{"compound": "YScMgCo", "space_group": "P4mm", "method": "r²SCAN", "zz component of the Y electric-field-gradient tensor in its principal axis system [×10²¹ V/m²]": -1.57, "Y quadrupolar asymmetry parameter ηQ": 0.00, "zz component of the Sc electric-field-gradient tensor in its principal axis system [×10²¹ V/m²]": 1.97, "Sc quadrupolar asymmetry parameter ηQ": 0.00, "magnitude of e²qQ/h at the Sc site [MHz]": 10.5, "highest ν_NQR(Sc) [MHz]": 2.24}
{"compound": "BaSrCa₂Se₄", "space_group": "P2/m, No. 10", "method": "r²SCAN+rVV10", "K0 [GPa]": 48}
{"compound": "CrPdAu₆", "space_group": "P4/mmm, No. 123", "method": "r²SCAN", "net magnetization [μ_B/atom]": 0.00}
{"compound": "LaCoGaN", "space_group": "P4/nmm, No. 129", "method": "r²SCAN", "absorption cross section per unit volume of a small sphere in water from 400 to 700 nm [μm²/μm³]": 23, "absorption cross section per unit volume of a small sphere in water from 700 to 1350 nm [μm²/μm³]": 6.2}
{"compound": "Pu₃F₈", "space_group": "Pm-3m, No. 221", "method": "r²SCAN+U", "Re(ε) at 633 nm": 2.7, "optical dielectric constant (imaginary part, 633 nm)": 0.32}
{"compound": "Cs₂MgCrS₄", "space_group": "Fddd, No. 70", "method": "r²SCAN+rVV10 shifted to the HSE06 gap", "refractive index along the a axis at 589 nm": 2.25, "nb(589 nm)": 2.17, "refractive index at 589 nm for light polarized along c": 2.16}
{"compound": "Sr2Zn2Ga3", "space_group": "C2/m", "method": "r²SCAN", "Sr 4d partial density of states at the Fermi level per eV per Sr atom": 0.67, "Zn 3d partial density of states at the Fermi level per eV per Zn atom": 0.010, "Ga 4s partial density of states at the Fermi level per eV per Ga atom": 0.029, "Ga 4p partial density of states at the Fermi level per eV per Ga atom": 0.42}
{"compound": "Ba5Sb3F", "space_group": "I4/mcm", "method": "r²SCAN+rVV10", "mean Bader atomic volume of barium [Å³]": 30.7, "mean Bader atomic volume of antimony [Å³]": 56.7, "mean Bader atomic volume of fluorine [Å³]": 16.4}
{"compound": "BaGa₄Te₇", "space_group": "Pmn2₁, No. 31", "method": "r²SCAN+rVV10", "zz component of the Ba electric-field-gradient tensor in its principal axis system [×10²¹ V/m²]": -2.54, "Ba quadrupolar asymmetry parameter ηQ": 0.48, "magnitude of e²qQ/h at the Ba site [MHz]": 14.5, "highest ν_NQR(Ba) [MHz]": 7.53}
{"compound": "Ce₂Te₄O₁₁", "space_group": "C2/c, No. 15", "method": "HSE06", "computed Eg [eV]": 3.03}
{"compound": "YMg₁₄Sn", "space_group": "Amm2, No. 38", "method": "r²SCAN", "mean atomic volume [Å^3/atom]": 23.2}
{"compound": "Ti₃NbMn₂", "space_group": "P4/mmm, No. 123", "method": "r²SCAN", "average imaginary part of the interband relative permittivity (800–2500 nm)": 40}
{"compound": "SrV₇O₁₂", "space_group": "C2/m, No. 12", "method": "r²SCAN+U", "logarithmic derivative of the magnetic moment with respect to volume": 0.24, "bulk modulus of elasticity [GPa]": 208}
{"compound": "Ca₂ZnMoO₆", "space_group": "P2₁/c, No. 14", "method": "r²SCAN", "rigidity modulus [GPa]": 67.7, "Young's modulus E [GPa]": 177, "negative ratio of transverse to axial strain": 0.31, "density [g/cm3]": 4.84, "bulk modulus of elasticity [GPa]": 155, "universal anisotropy": 0.26}
{"compound": "Hf₂Cr₃Ir", "space_group": "P6₃/mmc, No. 194", "method": "r²SCAN", "ΔEf [eV per atom]": -0.30}
{"compound": "Ba3Ti2TaO9", "space_group": "P-3m1", "method": "r²SCAN+U", "magnitude of e²qQ/h at the Ta site [MHz]": 25.6, "highest ν_NQR(Ta) [MHz]": 5.48}
{"compound": "Na₃Fe₂SbO₆", "space_group": "C2/m, No. 12", "method": "r²SCAN+U", "elastic constant C11 [GPa]": 216, "elastic constant C12 [GPa]": 80.1, "elastic constant C13 [GPa]": 47.0, "elastic constant C22 [GPa]": 251, "elastic constant C23 [GPa]": 43.2, "elastic constant C33 [GPa]": 174}
{"compound": "La₁₀Ge₄N₃", "space_group": "I4/mmm, No. 139", "method": "r²SCAN", "average imaginary part of the interband relative permittivity (800–2500 nm)": 19}
{"compound": "LiAgBr2", "space_group": "P-4m2", "method": "r²SCAN+rVV10 shifted to the HSE06 gap", "absorption threshold for vertical transitions at α = 1 μm⁻¹ [eV]": 3.72, "computed absorption onset energy minus bandgap [eV]": 0.04, "absorption threshold for vertical transitions at α = 10 μm⁻¹ [eV]": 5.21, "direct contribution to the absorption coefficient at 589 nm [per μm]": 0.00, "photovoltaic efficiency limit of a 0.5 μm film from direct optical transitions [%]": 0.5}
{"compound": "Ba₃Cu₂Zn", "space_group": "P4/mmm, No. 123", "method": "r²SCAN", "first-neighbor distance r(Ba–Cu) [Å]": 3.41, "first-neighbor distance r(Ba–Zn) [Å]": 3.50}
{"compound": "ScPt₂In", "space_group": "Fm-3m, No. 225", "method": "r²SCAN", "Sc 3d partial density of states at the Fermi level per eV per Sc atom": 0.49, "Pt 5d partial density of states at the Fermi level per eV per Pt atom": 0.29, "In 5s partial density of states at the Fermi level per eV per In atom": 0.080, "In 5p partial density of states at the Fermi level per eV per In atom": 0.34}
{"compound": "Ba₂Ni", "space_group": "P4₂/mnm, No. 136", "method": "r²SCAN", "mean atomic volume [Å^3/atom]": 41.5}
{"compound": "K₃CdF₇", "space_group": "Cm, No. 8", "method": "r²SCAN", "net magnetization [μ_B/atom]": 0.00}
{"compound": "Hf₃Ti₃NiSb₂", "space_group": "P-62m, No. 189", "method": "r²SCAN", "logarithmic derivative of the magnetic moment with respect to volume": 23.2, "bulk modulus of elasticity [GPa]": 120}
{"compound": "Zr2GaSi", "space_group": "Amm2", "method": "r²SCAN", "average Bader charge of Zr [e]": 1.35, "average Bader charge of Ga [e]": -1.19, "average Bader charge of Si [e]": -1.51}
{"compound": "NaMoO(PO4)", "space_group": "C2/c", "method": "r²SCAN+U", "mean Bader atomic volume of sodium [Å³]": 8.5, "mean Bader atomic volume of molybdenum [Å³]": 10.8, "mean Bader atomic volume of phosphorus [Å³]": 2.8, "mean Bader atomic volume of oxygen [Å³]": 14.7}
{"compound": "La3Co3Cu", "space_group": "Cmcm", "method": "r²SCAN", "average Bader charge of La [e]": 1.08, "average Bader charge of Co [e]": -0.85, "average Bader charge of Cu [e]": -0.68}
{"compound": "Cs₂PaPuS₄", "space_group": "P2/m, No. 10", "method": "r²SCAN+rVV10", "occupation n_5f per Pu atom": 5.5, "band center ε_5f − EF of occupied Pu states [eV]": -0.87, "occupation n_3p per S atom": 4.7, "band center ε_3p − EF of occupied S states [eV]": -3.99}
{"compound": "Y₂RuAu", "space_group": "P4/mmm, No. 123", "method": "r²SCAN", "average Bader charge of Y [e]": 1.62, "average Bader charge of Ru [e]": -1.62, "average Bader charge of Au [e]": -1.63}
{"compound": "ZrAgAu₂", "space_group": "Pmmn, No. 59", "method": "r²SCAN", "average Bader charge of Zr [e]": 1.83, "average Bader charge of Ag [e]": -0.11, "average Bader charge of Au [e]": -0.86}
{"compound": "Mg₂Pd₈Al", "space_group": "C2/m, No. 12", "method": "r²SCAN", "bare intraband plasma frequency ħω_p [eV]": 4.33, "minimum unscreened plasma energy over polarizations [eV]": 3.46, "plasmonic quality factor −ε1/ε2 at 633 nm": 0.38, "solar absorptance of an opaque sample [%]": 37, "visible transmittance T_vis at a film thickness of 10 nm [%]": 26, "spectral extent of optical hyperbolicity [eV]": 0.00}
{"compound": "Mg₂NiI₆", "space_group": "P-31m, No. 162", "method": "r²SCAN+U+rVV10", "first-neighbor distance r(Ni–I) [Å]": 2.80, "first-neighbor distance r(Mg–I) [Å]": 2.90}